First-principles data

SNF in P-42_1c, No. 114, at a pressure of 2 GPa
functional: r2SCAN+D3(BJ)
lattice constant a: 8.867 Å
c-axis lattice parameter: 4.007 Å
mass per unit volume: 2.744 g/cm³
average nearest-neighbor distance ⟨dNN⟩: 1.575 Å
minimum distance from S to its nearest neighbors: 1.545 Å
longest S bond length in the first coordination shell: 1.650 Å
experimental value: SNF (P-421c) at ambient pressure: a = 9.193, c = 4.299 Å (single crystal, X-ray diffraction); SNF (P-421c) at ambient pressure: density 2.326 g/cm³